Computed values

| Compound | Space group | Method | Result |
|---|---|---|---|
| tetragonal Ca4Rh | I41/amd, #141 | r2SCAN meta-GGA | imaginary part of the dielectric constant due to interband transitions at 3 eV 5.3; imaginary part of the dielectric constant due to interband transitions at 5 eV 2.4 |
| orthorhombic NbWMo2B4 | Amm2, #38 | r2SCAN meta-GGA | imaginary part of the dielectric constant due to interband transitions at 0.5 eV 89; imaginary part of the dielectric constant due to interband transitions at 0.75 eV 55; imaginary part of the dielectric constant due to interband transitions at 1 eV 39; imaginary part of the dielectric constant due to interband transitions at 1.25 eV 29; imaginary part of the dielectric constant due to interband transitions at 1.5 eV 26; imaginary part of the dielectric constant due to interband transitions at 2 eV 17 |
| Zr5Si3N | P63/mcm | r2SCAN meta-GGA | imaginary part of the dielectric constant due to interband transitions at 3 eV 17; imaginary part of the dielectric constant due to interband transitions at 5 eV 12 |
| trigonal ZnPt2O6 | P-31m, #162 | r2SCAN meta-GGA | imaginary part of the dielectric constant due to interband transitions at 0.5 eV 30; imaginary part of the dielectric constant due to interband transitions at 0.75 eV 15; imaginary part of the dielectric constant due to interband transitions at 1 eV 5.7; imaginary part of the dielectric constant due to interband transitions at 1.25 eV 1.5; imaginary part of the dielectric constant due to interband transitions at 1.5 eV 2.1; imaginary part of the dielectric constant due to interband transitions at 2 eV 2.2 |
| YPtCu4 | F-43m | r2SCAN meta-GGA | imaginary part of the dielectric constant due to interband transitions at 3 eV 12; imaginary part of the dielectric constant due to interband transitions at 5 eV 8.2 |
| tetragonal In2GeTe4 | I-42m, #121 | r2SCAN+rVV10 | imaginary part of the dielectric constant due to interband transitions at 3 eV 9.6; imaginary part of the dielectric constant due to interband transitions at 5 eV 9.1 |
| trigonal ZrTaTe4 | P-3m1, #164 | r2SCAN+rVV10 | imaginary part of the dielectric constant due to interband transitions at 0.5 eV 20; imaginary part of the dielectric constant due to interband transitions at 0.75 eV 18; imaginary part of the dielectric constant due to interband transitions at 1 eV 24; imaginary part of the dielectric constant due to interband transitions at 1.25 eV 18; imaginary part of the dielectric constant due to interband transitions at 1.5 eV 9.5; imaginary part of the dielectric constant due to interband transitions at 2 eV 6.4 |
| tetragonal MoRu3Ga2 | P4/mmm, #123 | r2SCAN meta-GGA | imaginary part of the dielectric constant due to interband transitions at 0.5 eV 24; imaginary part of the dielectric constant due to interband transitions at 0.75 eV 15; imaginary part of the dielectric constant due to interband transitions at 1 eV 16; imaginary part of the dielectric constant due to interband transitions at 1.25 eV 22; imaginary part of the dielectric constant due to interband transitions at 1.5 eV 23; imaginary part of the dielectric constant due to interband transitions at 2 eV 26 |
| hexagonal YFe6Si6 | P6/mmm, #191 | r2SCAN meta-GGA | imaginary part of the dielectric constant due to interband transitions at 0.5 eV 53; imaginary part of the dielectric constant due to interband transitions at 0.75 eV 39; imaginary part of the dielectric constant due to interband transitions at 1 eV 37; imaginary part of the dielectric constant due to interband transitions at 1.25 eV 28; imaginary part of the dielectric constant due to interband transitions at 1.5 eV 23; imaginary part of the dielectric constant due to interband transitions at 2 eV 20 |
| cubic V6AuGe | Pm-3, #200 | r2SCAN meta-GGA | imaginary part of the dielectric constant due to interband transitions at 0.5 eV 73; imaginary part of the dielectric constant due to interband transitions at 0.75 eV 56; imaginary part of the dielectric constant due to interband transitions at 1 eV 42; imaginary part of the dielectric constant due to interband transitions at 1.25 eV 44; imaginary part of the dielectric constant due to interband transitions at 1.5 eV 42; imaginary part of the dielectric constant due to interband transitions at 2 eV 30 |
| Sr2Rh3ZnSn4 | P-4m2 | r2SCAN meta-GGA | imaginary part of the dielectric constant due to interband transitions at 0.5 eV 75; imaginary part of the dielectric constant due to interband transitions at 0.75 eV 41; imaginary part of the dielectric constant due to interband transitions at 1 eV 28; imaginary part of the dielectric constant due to interband transitions at 1.25 eV 21; imaginary part of the dielectric constant due to interband transitions at 1.5 eV 13; imaginary part of the dielectric constant due to interband transitions at 2 eV 11 |
| hexagonal CaCuSb | P63/mmc, #194 | r2SCAN meta-GGA | imaginary part of the dielectric constant due to interband transitions at 0.5 eV 0.00; imaginary part of the dielectric constant due to interband transitions at 0.75 eV 0.00; imaginary part of the dielectric constant due to interband transitions at 1 eV 0.05; imaginary part of the dielectric constant due to interband transitions at 1.25 eV 0.34; imaginary part of the dielectric constant due to interband transitions at 1.5 eV 1.6; imaginary part of the dielectric constant due to interband transitions at 2 eV 25 |
| YSc2Al | P4/mmm | r2SCAN meta-GGA | imaginary part of the dielectric constant due to interband transitions at 0.5 eV 51; imaginary part of the dielectric constant due to interband transitions at 0.75 eV 38; imaginary part of the dielectric constant due to interband transitions at 1 eV 32; imaginary part of the dielectric constant due to interband transitions at 1.25 eV 38; imaginary part of the dielectric constant due to interband transitions at 1.5 eV 33; imaginary part of the dielectric constant due to interband transitions at 2 eV 14 |
| orthorhombic Ca2Ag4Al5 | Immm, #71 | r2SCAN meta-GGA | imaginary part of the dielectric constant due to interband transitions at 0.5 eV 63; imaginary part of the dielectric constant due to interband transitions at 0.75 eV 60; imaginary part of the dielectric constant due to interband transitions at 1 eV 50; imaginary part of the dielectric constant due to interband transitions at 1.25 eV 32; imaginary part of the dielectric constant due to interband transitions at 1.5 eV 22; imaginary part of the dielectric constant due to interband transitions at 2 eV 16 |
| orthorhombic Mg3Ag4Ga | Immm, #71 | r2SCAN meta-GGA | imaginary part of the dielectric constant due to interband transitions at 0.5 eV 82; imaginary part of the dielectric constant due to interband transitions at 0.75 eV 45; imaginary part of the dielectric constant due to interband transitions at 1 eV 27; imaginary part of the dielectric constant due to interband transitions at 1.25 eV 27; imaginary part of the dielectric constant due to interband transitions at 1.5 eV 21; imaginary part of the dielectric constant due to interband transitions at 2 eV 15 |
| rhombohedral Y8SiP3Se4 | R-3m, #166 | r2SCAN meta-GGA | imaginary part of the dielectric constant due to interband transitions at 3 eV 6.9; imaginary part of the dielectric constant due to interband transitions at 5 eV 7.3 |